Calculated properties

With HSE06 ΔSCF, we obtain for an added F atom (bonded to 1 Ga at 2.04 Å, 1 Zn at 2.19 Å and 1 In at 2.32 Å; 6.3 Å into the amorphous InGaZnO4 from the interface) at an O vacancy with added F (charge +1; 6.3 Å into the amorphous InGaZnO4 from the interface) in a stack of non-crystalline Al₂O₃ layer over a non-crystalline InGaZnO₄ underlayer (remark: atoms' shifts narrowly missed their lab check; one small model of the interface) a core-level F 1s binding energy (from the valence band maximum of amorphous InGaZnO4, calibrated to one measured line) of 682.66 eV.
Calculations on Ag segregated at the Σ7 (321)[-111] symmetric tilt grain boundary in fcc Rh (solute swapped for a Rh atom 1.9 Å from the plane of the boundary, one per 0.81 nm² of boundary area) with r2SCAN (remark: this method missed its lab check) yield a segregation energy from a substitutional site in bulk Rh (negative if bound) of -0.27 eV.
Calculations on an O vacancy near the amorphous-Al₂O₃/bixbyite-In₂O₃(001) interface (within a-Al₂O₃, 5.1 Å beyond interface 2, first shell of 3 Al) with HSE06 (remark: one site in one model; one charge is only metastable; this method missed its lab check; includes rebonding) yield a vertical level above valence band of bixbyite In2O3 (charge 0 to +1) of 1.68 eV, a relaxation energy after the vertical transition (charge 0 to +1) of 2.01 eV and a mass-weighted displacement ΔQ between the charge states (+1/0) of 4.2 amu^½ Å.
With r2SCAN+rVV10, we obtain for the etch step (*O)2SiF2 + HF(g) + HF(g) → (*O)SiF3 + *OH + HF(g) (HF breaking the Si-O back bond, with a second HF as the proton's relay; once the site has reacted with 1 HF) on (10-10) face of α-quartz SiO₂ carrying 7.6 vicinal silanol groups per nm² (supercell cross-section 1.31 nm²) a length of the new Si-F bond in the product of 1.58 Å and a length of the new O-H bond in the product of 0.96 Å.
Calculations on the cleavage of the Si-O bond of Si(SiH₃)₃-OH, a cluster model of silicon, by H₂O in aqueous solution (+3 explicit H2O, pure H2O, associative) with r2SCAN-D4/SMD//B3LYP-D4 (remark: this method missed its lab check) yield a Gibbs energy of the reactant complex relative to the separated reactants (25 °C) of 8.6 kJ/mol, a Gibbs energy of the first transition state relative to the separated reactants (Si-O forms and H transfer, 25 °C) of 90.4 kJ/mol, a Gibbs energy of the intermediate relative to the separated reactants (adduct, 25 °C) of 82.5 kJ/mol, a Gibbs energy of the second transition state relative to the separated reactants (Si-O breaks and 2 H transfers, 25 °C) of 83.5 kJ/mol and a Gibbs energy of the product complex relative to the separated reactants (25 °C) of 8.9 kJ/mol.
Calculations on a single Mo adatom on Cu(111) with Cr in a quarter of its top layer with PBEsol (remark: functionals disagree on its spin; the added element's arrangement is assumed) yield an energy change on exchange with a surface atom of 0.241 eV.
Calculations on an ordered monolayer of the carboxylic acid C7H6O2 (R-COOH → RCOO* + ½ H2, R = phenyl) on bare Au(111) with rev-vdW-DF2 (remark: not checked against measurements; without the herringbone reconstruction; a small difference, which magnifies errors) yield a reaction energy per added molecule (on going from 3.43 to 3.92 per nm², negative if favourable) of -0.6 eV and a reaction energy per added molecule (on going from 3.92 to 4.58 per nm², negative if favourable) of -0.8 eV.
Calculations on 1L Al₂SeTe₂ (α-In₂Se₃ prototype, bottom→top Se-Al-Te-Al-Te) (polar form taken as the one with the 4-coordinated metal below, here a different polar stacking, AbBaC, at that form's lattice constant) with r2SCAN (remark: not checked against measurements) yield an energy relative to the polar form of -9.62 meV per 5-atom cell.
With B2GP-PLYP-D3(BJ)//ωB97X-D3(BJ), we obtain for the gas-phase dissociation Y(allyl)3 → Y(allyl)2 + allyl (remark: not checked against measurements) a bond dissociation energy at 0 K of 3.25 eV.
Calculations on gaseous Co(CO)2 (name: dicarbonylcobalt) with binary-encounter-Bethe (BEB) theory on G0W0 levels//ωB97X-D3(BJ) (remark: not checked against measurements) yield a peak total electron-impact ionization cross section of 10.9 Å² and an electron energy at the peak of the ionization cross section of 100 eV.
With B3LYP-D4/C-PCM, we obtain for the first intermediate (INT1) of the Si(SiH₃)₂(OH)-GeH₃ + OH⁻ reaction in water (Si–Ge bond cleavage, cluster model of SiGe) (3 further explicit waters, etchant at 1 mol/L, associative path; at this point: adduct) a Si-Ge distance (bond to the leaving group) of 2.925 Å.
With rev-vdW-DF2, we obtain for O(ads) on Mo(110) with 2.3 C5H4Et(ads) per nm² already present (cell cross-section 1.75 nm^2) (remark: this method missed its lab check on clean surfaces; the clean surface's cell may differ in width) a change in adsorption energy from the clean surface (positive if weaker) of -0.02 eV.
With CCSD(T)//ωB97X-D3(BJ), we obtain for the gas-phase dissociative electron attachment e⁻ + BMe(NMe2)2 → B(NMe2)2 + CH3⁻ (remark: not checked against measurements) a thermochemical threshold energy at 0 K of 4.21 eV.
With LAK on r2SCAN geometries, we obtain for a Zn atom (bonded to 4 O at 1.89 to 2.00 Å) in Ga-Zn-O in the amorphous phase (Ga:Zn at. ratio 2:1) (undefected host, quenched structure no. 8) (remark: such values missed their lab check; a learned potential made the glass; the sign means little, as η is near 1) a quadrupole coupling C_Q of ⁶⁷Zn of 20.5 MHz.
With PBEsol, we obtain for one adsorbed H atom on an Nb(100) substrate (remark: the same calculation in r2SCAN+rVV10 missed its lab check on barriers) a hopping diffusion barrier in the easiest direction of 0.207 eV.
Calculations on a vanadium atom occupying an aluminum lattice site in Al₃Ni₂ in P-3m1 (most favorable crystallographically distinct site) with optB86b-vdW on r2SCAN geometries yield a magnetic moment of V of 0 μB.
With r2SCAN, we obtain for BAs (F-43m) with a substitutional cadmium concentration of 2.3×10²¹ cm⁻³ (6.25% of the boron sublattice) (periodic charge-neutral doping, pristine r2SCAN lattice constants) (remark: not checked against measurements) a mean linear lattice strain if the cell were freed of 1.677 %, a linear lattice strain per dopant density of 7.34 Å³ and a computed change in the band gap from the dopants' lattice strain alone of 0.053 eV.
With r2SCAN ΔSCF, we obtain for an O atom (neighbours In at 2.12 Å (which has 6 O), In at 2.15 Å (4 O), In at 2.22 Å (6 O), In at 2.33 Å (5 O); 2.38 Å from the defect) at an O vacancy (charge 0; the missing O was bonded to 4 In; nearest metals In at 1.6 Å, In at 1.9 Å, In at 2.0 Å, In at 2.7 Å and In at 3.6 Å) in amorphous phase of In-Ga-Zn-O with 4:1:1 cation stoichiometry (remark: not checked against measurements; a learned potential made the glass) a core-level O 1s binding-energy shift (relative to its element's mean in the defect-free film) of -0.06 eV.
With r2SCAN+rVV10, we obtain for a rearranged form of amorphous Al2O3 with F, after adsorbing 7.2 HF per nm² (1.11 nm² cell) (remark: a rebuilt layer, which a real surface needn't reach; from a provisional projection; one patch of a glass that a learned potential made) a mean F-Al ICOHP (added F bonded to 2 Al) of -4.96 eV and a mean F-Al bond order ICOBI (added F bonded to 2 Al) of 0.36.
With r2SCAN+rVV10, we obtain for a single Sb atom adsorbed on the Cl-passivated Si(100)-2×1 surface with one Cl per dimer atom (remark: not checked against measurements; one such structure, met by chance) an adsorption energy from the free atom, once it has entered or rearranged the surface of -1.328 eV.
With r2SCAN+rVV10, we obtain for a bilayer of MoSSe (Se-Mo-S from the bottom) on MoSSe (S-Mo-Se from the bottom) with its upper layer shifted 5/12 of the cell's long diagonal from AbA AbA stacking (under a vertical pressure of 8 GPa, sites lettered from the bottom, anions in capitals, AbA BcB is at 1/3) (remark: not checked against measurements) an energy (enthalpy) relative to AbA BcB stacking of 31.26 meV per unit cell, an interlayer spacing between the facing atomic planes of 2.808 Å and an electrostatic potential step (vacuum above minus below) of -71.0 mV.
Calculations on the Si-O bond hydrolysis of SiF₃-OH with H₃PO₄ assistance in aqueous medium (with 3 extra explicit water molecules and 1 M etchant, via an associative route) with r2SCAN-D4/SMD//B3LYP-D4 (remark: this method missed its lab check) yield a Gibbs energy of the reactant complex relative to the separated reactants (25 °C) of 0.4 kJ/mol, a Gibbs energy of the first transition state relative to the separated reactants (Si-O forms, 25 °C) of 31.3 kJ/mol, a Gibbs energy of the first intermediate relative to the separated reactants (adduct, 25 °C) of 12.5 kJ/mol, a Gibbs energy of the second transition state relative to the separated reactants (2 H transfers, 25 °C) of 9.0 kJ/mol, a Gibbs energy of the second intermediate relative to the separated reactants (adduct, 25 °C) of 2.0 kJ/mol and a Gibbs energy of the third intermediate relative to the separated reactants (adduct, 25 °C) of 10.7 kJ/mol.
With r2SCAN+rVV10, we obtain for SiMe3F adsorbed on bare monoclinic HfO2(-111) (associative (non-dissociative) adsorption at 0.76 nm⁻²) (remark: not checked against measurements; at best metastable, as a reacted form is lower in r2SCAN+rVV10) an adsorption energy (negative if bound) of -1.11 eV.
With PBEsol on r2SCAN geometries, we obtain for Y migration by the vacancy mechanism in Zr in P63/mmc (on Zr's site, paired with a vacancy of Zr) (remark: the same calculation in r2SCAN missed its lab check on differences between solutes) an activation energy of diffusion with equilibrium vacancies of 2.62 eV and an activation energy of diffusion at a fixed vacancy concentration of 0.44 eV.